DFT results

We ran r²SCAN+rVV10 on C5H13N3O3 in P-1 (-1% biaxial strain in the (001) plane) and found that its energy relative to the unstrained cell is 0.322 meV/atom and its mean in-plane stress, positive in tension is -0.442 GPa.